{"formula": "tetragonal NaO4", "sg": "P4/mbm", "xc": "DFT (r2SCAN)", "total magnetic moment per atom [Bohr magnetons per atom]": 0.0}
{"formula": "hexagonal ZnMn4GeN2", "sg": "P-6m2", "xc": "DFT (r2SCAN)", "total magnetic moment per atom [Bohr magnetons per atom]": 0.0}
{"formula": "hexagonal Sn3InLa5", "sg": "P6_3/mcm", "xc": "DFT (r2SCAN)", "total magnetic moment per atom [Bohr magnetons per atom]": 0.3}
{"formula": "monoclinic VFr2SeS2", "sg": "C2/m", "xc": "r2SCAN+rVV10", "total magnetic moment per atom [Bohr magnetons per atom]": 0.0}
{"formula": "monoclinic MoNbTi2", "sg": "C2/m", "xc": "DFT (r2SCAN)", "total magnetic moment per atom [Bohr magnetons per atom]": 0.0}
{"formula": "monoclinic Pd2NiY8", "sg": "C2/m", "xc": "DFT (r2SCAN)", "total magnetic moment per atom [Bohr magnetons per atom]": 0.0}
{"formula": "monoclinic NpFr3F6", "sg": "C2/m", "xc": "DFT (r2SCAN)", "total magnetic moment per atom [Bohr magnetons per atom]": 0.4}
{"formula": "monoclinic Np2LiCs2S6", "sg": "C2/m", "xc": "r2SCAN+rVV10", "total magnetic moment per atom [Bohr magnetons per atom]": 0.5}
{"formula": "monoclinic PuUBa2S6", "sg": "P2_1/c", "xc": "r2SCAN+rVV10", "total magnetic moment per atom [Bohr magnetons per atom]": 0.6}
{"formula": "La2Mn2Ni15", "sg": "R-3m", "xc": "DFT (r2SCAN)", "total magnetic moment per atom [Bohr magnetons per atom]": 0.8}
{"formula": "trigonal Fe4NbTi", "sg": "P-3m1", "xc": "DFT (r2SCAN)", "total magnetic moment per atom [Bohr magnetons per atom]": 1.3}
{"formula": "SrAg2NpBr8", "sg": "P-1", "xc": "r2SCAN+rVV10", "total magnetic moment per atom [Bohr magnetons per atom]": 0.2}
{"formula": "orthorhombic Pu2NiCaN4", "sg": "Cmcm", "xc": "DFT (r2SCAN)", "total magnetic moment per atom [Bohr magnetons per atom]": 0.8}
{"formula": "double perovskite FeCa2SbO6", "xc": "r2SCAN+U", "total magnetic moment per atom [Bohr magnetons per atom]": 0.0}
{"formula": "monoclinic RuNpCsS3", "sg": "P2_1/m", "xc": "r2SCAN+rVV10", "total magnetic moment per atom [Bohr magnetons per atom]": 0.0}
{"formula": "monoclinic Mn3Y2Sb3O14", "sg": "C2/m", "xc": "r2SCAN+U", "total magnetic moment per atom [Bohr magnetons per atom]": 0.2}